DFT results

Ca2InZn in Fm-3m, no. 225 by r2SCAN meta-GGA -> absorption of a small sphere in water (400 to 700 nm) 24 μm²/μm³, absorption of a small sphere in water (700 to 1350 nm) 8.2 μm²/μm³
GaPd6Sn2 in P-62m, no. 189 by r2SCAN meta-GGA -> absorption of a small sphere in water (400 to 700 nm) 18 μm²/μm³, absorption of a small sphere in water (700 to 1350 nm) 8.7 μm²/μm³
Ba6Au5P in Immm by r2SCAN meta-GGA -> absorption of a small sphere in water (400 to 700 nm) 26 μm²/μm³, absorption of a small sphere in water (700 to 1350 nm) 12 μm²/μm³
C15 ZrV2 in Fd-3m by r2SCAN meta-GGA -> absorption of a small sphere in water (400 to 700 nm) 11 μm²/μm³, absorption of a small sphere in water (700 to 1350 nm) 4.5 μm²/μm³
B6Th in Pm-3m, no. 221 by r2SCAN meta-GGA -> absorption of a small sphere in water (400 to 700 nm) 21 μm²/μm³, absorption of a small sphere in water (700 to 1350 nm) 12 μm²/μm³
Al3NiPd2Sc3 in P-62m, no. 189 by r2SCAN meta-GGA -> absorption of a small sphere in water (400 to 700 nm) 16 μm²/μm³, absorption of a small sphere in water (700 to 1350 nm) 6.4 μm²/μm³
ordered Ta0.5Nb0.5C in R-3m, no. 166 by r2SCAN meta-GGA -> absorption of a small sphere in water (400 to 700 nm) 24 μm²/μm³, absorption of a small sphere in water (700 to 1350 nm) 4.6 μm²/μm³
AuC2SbY4 in P-6m2, no. 187 by r2SCAN meta-GGA -> absorption of a small sphere in water (400 to 700 nm) 18 μm²/μm³, absorption of a small sphere in water (700 to 1350 nm) 7.1 μm²/μm³
C4PdTi6 in Cmcm, no. 63 by r2SCAN meta-GGA -> absorption of a small sphere in water (400 to 700 nm) 13 μm²/μm³, absorption of a small sphere in water (700 to 1350 nm) 6.3 μm²/μm³
AmO10Th4 in I4/mmm, no. 139 by r2SCAN meta-GGA -> absorption of a small sphere in water (400 to 700 nm) 1.5 μm²/μm³, absorption of a small sphere in water (700 to 1350 nm) 1.4 μm²/μm³
Ag2Nb3 in I4/mmm, no. 139 by r2SCAN meta-GGA -> absorption of a small sphere in water (400 to 700 nm) 11 μm²/μm³, absorption of a small sphere in water (700 to 1350 nm) 4.2 μm²/μm³
GaYZn3 in I4mm, no. 107 by r2SCAN meta-GGA -> absorption of a small sphere in water (400 to 700 nm) 16 μm²/μm³, absorption of a small sphere in water (700 to 1350 nm) 6.6 μm²/μm³